compound & symmetry & method & resistivity–mean free path product along the worst axis [×10⁻¹⁶ Ω m²] \\
\hline
Ca5PdZn4 & P4/mmm & r2SCAN & 16.0 \\
CoIr & C2/m & r2SCAN & 15.4 \\
Ba2Au3SnGe4 & P-4m2 & r2SCAN & 63.8 \\
TiCrRh6 & P4/mmm & r2SCAN & 11.8 \\